With r²SCAN, we obtain for C on O's site in B-Nb2O5 [C2/c] (on the 8f site with 2 Nb neighbours at a mean 1.94 Å) a N_unpaired (q = +1) of 1 and a local magnetic moment on the C atom in charge state +1, within its PAW sphere of 0.15 μ_B.
With r²SCAN, we obtain for Si on Se's site in zinc-blende ZnSe [F-43m] (remark: the spin is unsure) a N_unpaired (q = +4) of 0.0, a N_unpaired (q = +2) of 0.0, a N_unpaired (q = -1) of 1 and a N_unpaired (q = -2) of 0.0.
Calculations on a Br(O) center in HfZrO4 [Cmmm] (occupying the 4g lattice site, which has 1 hafnium and 2 zirconium nearest neighbours at 2.10 Å on average) with r²SCAN yield a N_unpaired (q = +1) of 0.0 and a N_unpaired (q = 0) of 1.
Calculations on Bi on W's site in 2H-WS2 [P63/mmc] with r2SCAN+rVV10 (remark: a lower state may be missing; the spin is unsure) yield a N_unpaired (q = 0) of 1 and a local magnetic moment on the Bi atom in charge state 0, within its PAW sphere of 0.03 μ_B.
With r²SCAN, we obtain for interstitial Cu in wurtzite ZnO [P63mc] (remark: the spin is unsure; a lower state may be missing) a N_unpaired (q = +2) of 1, a N_unpaired (q = +1) of 0.0 and a local magnetic moment on the Cu atom in charge state +2, within its PAW sphere of 0.49 μ_B.
Calculations on a Rh(Al) center in α-Al2O3 with r²SCAN (remark: the spin is unsure) yield a N_unpaired (q = -4) of 0.0, a local magnetic moment on the Rh atom in charge state +3, within its PAW sphere of 1.30 μ_B, a local magnetic moment on the Rh atom in charge state +2, within its PAW sphere of 1.11 μ_B, a local magnetic moment on the Rh atom in charge state +1, within its PAW sphere of 0.72 μ_B, a local magnetic moment on the Rh atom in charge state -1, within its PAW sphere of 0.79 μ_B and a local magnetic moment on the Rh atom in charge state -2, within its PAW sphere of 1.66 μ_B.
Calculations on a Hf(Y) center in YAG (Y3Al5O12) with r²SCAN yield a N_unpaired (q = +1) of 0.0 and a N_unpaired (q = 0) of 1.
With r2SCAN+rVV10, we obtain for a C(i) center in tellurobismuthite (Bi2Te3) (remark: the spin is unsure; a lower state may be missing) a N_unpaired (q = +4) of 0.0, a N_unpaired (q = +3) of 1, a N_unpaired (q = +2) of 0.0, a N_unpaired (q = -2) of 0.0 and a local magnetic moment on the C atom in charge state +3, within its PAW sphere of 0.34 μ_B.
Calculations on Zn on Nb's site in ferroelectric LiNbO3 [R3c] with r²SCAN yield a N_unpaired (q = +3) of 0.0, a N_unpaired (q = +2) of 1, a N_unpaired (q = +1) of 0.0, a N_unpaired (q = -3) of 0.0 and a local magnetic moment on the Zn atom in charge state +2, within its PAW sphere of 0.01 μ_B.
Calculations on a Si(Pb) center in tetragonal PbTiO3 with r²SCAN (remark: a lower state may be missing) yield a N_unpaired (q = +1) of 1, a N_unpaired (q = 0) of 0.0 and a local magnetic moment on the Si atom in charge state +1, within its PAW sphere of 0.28 μ_B.
Calculations on a C(O) center in monoclinic ZrO2 (Wyckoff position 4e, coordinated by 3 Zr and 1 O at an average distance of 2.21 Å) with r²SCAN yield a N_unpaired (q = +6) of 0.0, a N_unpaired (q = +4) of 0.0, a N_unpaired (q = +3) of 1, a N_unpaired (q = +2) of 0.0, a N_unpaired (q = +1) of 1 and a N_unpaired (q = 0) of 0.0.
Calculations on a N(i) center in periclase (MgO) with r²SCAN (remark: the spin is unsure; a lower state may be missing) yield a N_unpaired (q = +3) of 0.0, a N_unpaired (q = +1) of 2, a N_unpaired (q = 0) of 1, a N_unpaired (q = -1) of 0.0, a local magnetic moment on the N atom in charge state +1, within its PAW sphere of 0.85 μ_B and a local magnetic moment on the N atom in charge state 0, within its PAW sphere of 0.45 μ_B.
With r²SCAN, we obtain for a Mn(i) center in ZnInGaO4 [R3m] (remark: a lower state may be missing) a N_unpaired (q = +2) of 5 and a local magnetic moment on the Mn atom in charge state +2, within its PAW sphere of 4.42 μ_B.
With r2SCAN+rVV10, we obtain for a Ru(In) center in ZB InP (remark: the spin is unsure) a N_unpaired (q = +1) of 0.0, a N_unpaired (q = 0) of 1 and a local magnetic moment on the Ru atom in charge state 0, within its PAW sphere of 0.49 μ_B.
Calculations on interstitial Co in B4C [Cm] with r²SCAN (remark: a lower state may be missing) yield a N_unpaired (q = +2) of 3, a N_unpaired (q = +1) of 2, a N_unpaired (q = 0) of 1, a N_unpaired (q = -1) of 0.0, a local magnetic moment on the Co atom in charge state +2, within its PAW sphere of 1.96 μ_B and a local magnetic moment on the Co atom in charge state +1, within its PAW sphere of 1.38 μ_B.
Calculations on an As(N) center in alpha-Si3N4 (Wyckoff position 6c, coordinated by 3 Si at an average distance of 1.73 Å) with r²SCAN yield a N_unpaired (q = +4) of 0.0, a N_unpaired (q = +2) of 0.0, a N_unpaired (q = +1) of 1, a N_unpaired (q = 0) of 0.0, a N_unpaired (q = -2) of 0.0 and a local magnetic moment on the As atom in charge state +1, within its PAW sphere of 0.34 μ_B.
Calculations on a W(i) center in HfSiO4 [I4_1/amd] with r²SCAN (remark: the spin is unsure; a lower state may be missing) yield a N_unpaired (q = +6) of 0.0, a N_unpaired (q = +5) of 1, a N_unpaired (q = +3) of 3, a N_unpaired (q = +2) of 2, a N_unpaired (q = +1) of 1 and a N_unpaired (q = 0) of 0.0.
Calculations on a Sr(Al) center in wurtzite AlN with r²SCAN yield a N_unpaired (q = 0) of 1 and a N_unpaired (q = -1) of 0.0.
Calculations on a Mo(C) center in 3C-SiC with r²SCAN (remark: the spin is unsure) yield a N_unpaired (q = +2) of 0.0, a N_unpaired (q = +1) of 1, a N_unpaired (q = 0) of 2, a local magnetic moment on the Mo atom in charge state +1, within its PAW sphere of 0.56 μ_B and a local magnetic moment on the Mo atom in charge state 0, within its PAW sphere of 1.09 μ_B.
With r²SCAN, we obtain for interstitial Ti in GeSi3 [P-4m2] (an ordered alloy) (remark: the spin is unsure; a lower state may be missing) a N_unpaired (q = +2) of 2, a N_unpaired (q = +1) of 3, a N_unpaired (q = 0) of 2, a local magnetic moment on the Ti atom in charge state +2, within its PAW sphere of 1.18 μ_B, a local magnetic moment on the Ti atom in charge state +1, within its PAW sphere of 1.48 μ_B and a local magnetic moment on the Ti atom in charge state 0, within its PAW sphere of 1.08 μ_B.
Calculations on a Ru(i) center in As2Se3 [C2/m] with r2SCAN+rVV10 (remark: a lower state may be missing; the spin is unsure; the guest may have taken a host atom's site) yield a N_unpaired (q = +3) of 1 and a local magnetic moment on the Ru atom in charge state +3, within its PAW sphere of 0.51 μ_B.
Calculations on a P(F) center in rutile MgF2 [P4_2/mnm] with r²SCAN (remark: the spin is unsure) yield a N_unpaired (q = -2) of 0.0, a local magnetic moment on the P atom in charge state +3, within its PAW sphere of 0.42 μ_B, a local magnetic moment on the P atom in charge state +1, within its PAW sphere of 0.41 μ_B, a local magnetic moment on the P atom in charge state 0, within its PAW sphere of 0.79 μ_B and a local magnetic moment on the P atom in charge state -1, within its PAW sphere of 0.36 μ_B.
With r²SCAN, we obtain for a Na(Al) center in zinc-blende AlAs [F-43m] a N_unpaired (q = +1) of 1, a N_unpaired (q = 0) of 0.0, a N_unpaired (q = -1) of 1, a N_unpaired (q = -2) of 0.0 and a local magnetic moment on the Na atom in charge state +1, within its PAW sphere of 0.00 μ_B.
With r²SCAN, we obtain for Sr on Ti's site in rutile TiO2 [P42/mnm] a N_unpaired (q = 0) of 0.0, a N_unpaired (q = -1) of 1 and a N_unpaired (q = -2) of 0.0.